Calculated properties

1. In4P2AsSb (P-42m): SevenNet-0 (machine-learned potential) formation energy from the elements -0.16 eV per atom
2. AlGaPSb (Pm): DFT-PBE formation energy from the elements -0.29 eV per atom
3. SnCdAu2S4 (I-42m): PET-OMat-S+D3(BJ) (machine-learned potential) formation energy from the elements -0.26 eV per atom
4. InAl3O6 (R3): DFT-PBE (remark: doubtful: it includes the strain energy of another functional's geometry) formation energy from the elements -2.54 eV per atom
5. Cd3Ni2Ca (Cmcm): DFT-PBE formation energy from the elements -0.12 eV per atom
6. Ga2In2SeTe3 (Pmm2): MACE-MPA-0 (machine-learned potential) formation energy from the elements -0.31 eV per atom
7. Al2TaTi (P4/mmm): DFT-PBEsol formation energy from the elements -0.32 eV per atom
8. Al3Ga2YN6 (Cm): MACE-MPA-0 (machine-learned potential) formation energy from the elements -1.14 eV per atom